Computed values

With DFT-PBEsol, we obtain for the (110) facet of Mn2As (#216) (5.8 Å thick layer) (remark: doubtful) a vacuum work function of 4.5 eV.
Calculations on Ta6Te3S (#38) with r2SCAN+D3(BJ) yield an average distance between S and its 5 nearest neighbours of 2.592 angstrom.
With DFT (r2SCAN), we obtain for Ga4RhLaSiGe (#99) a polycrystalline shear wave velocity of 2.272 km s⁻¹ and a θ_D^el of 286.4 K.
With HISS+SOC, we obtain for Pd2NiV4 (#65) an electronic density of states near the Fermi level (within about 0.4 eV) of 0.646 states/eV per atom and an E_mix (ref. V4Ni3 and V4Pd3, both P6/mmm) of 2.1 meV/atom.
With r2SCAN+rVV10, we obtain for the (101) facet of AlNiHf4 (#124) (4.1 Å thick layer) an electronic density of states near the Fermi level (within about 0.2 eV) of 0.857 states/eV per atom.
Calculations on a neutral As vacancy (4-fold site) in Zn4CsAs3 (#123) (supercell size: 32 atoms, reference: pure elements) with DFT (LDA) (remark: doubtful: it includes the strain energy of another functional's geometry) yield a formation energy E_f of 2.4 eV.
With HSEsol, we obtain for the (110) surface of TaOsSb (F-43m) (6.5 Å film) a theoretical E_gap of 0.0 eV.
Calculations on Au-site Ni (8-fold site) in Ag2Au9Sr3 (#12) (1 out of 18) with DFT (r2SCAN) yield a unit cell dimension a of 14.59 angstrom, a b lattice parameter of 9.650 angstrom, a c-axis lattice parameter of 4.618 angstrom, a ⟨d_NN⟩ (dopant site, 8-fold coordination) of 2.682 angstrom and a per-atom volume change ΔV/V_0 of -1.543 %.
Calculations on Al-site Si (site 4 of 4) in Al3P2As (#115) (1 out of 24) with hybrid DFT (HSE06) yield a substitutional energy of 2.2 eV.
With hybrid DFT (HSE06), we obtain for the (0001) facet of Ni3Mn (#194) (4.0 Å thick layer) a max. atomic spin moment m_s of 4.152 Bohr magnetons.
With optPBE-vdW, we obtain for a neutral Hf antisite on the Ga site in Ga2WHf2 (#127) (supercell size: 30 atoms, reference: pure elements) (remark: doubtful: it includes the strain energy of another functional's geometry) a formation energy E_f of 3.4 eV.
Calculations on a neutral Pt vacancy in Pt2Mo5Nb (#115) (32-atom supercell) with OFR2 yield an electronic density of states near the Fermi level (within about 0.4 eV) of 1.029 states/eV per atom.
Calculations on Al-site Zr (site 2 of 2) in D022 Al3V (#139) (x_Zr = 16.7%) with LAK yield an electronic density of states near the Fermi level (within about 0.4 eV) of 0.487 states/eV per atom.
Calculations on Zr-site Sc in Sn2ZrO6 (#162) (1 out of 6) with DSH yield a total spin magnetic moment of the cell of 1 Bohr magnetons and a max. atomic spin moment m_s of 0.124 Bohr magnetons.
With r2SCAN+SOC, we obtain for the (101) facet of Zn4Zr5Mg (#123) (9.7 Å thick layer) (remark: doubtful: it includes the strain energy of another functional's geometry) a surface formation energy of 1.8 J/m2.
Calculations on the (100) facet of In6Ir4Ba (#121) (10.5 Å thick layer) with DFT (r2SCAN) yield a ⟨d_NN⟩ of 2.712 angstrom, a slab thickness between the outermost nuclei of 9.888 angstrom and a shortest nearest-neighbor distance of 2.566 angstrom.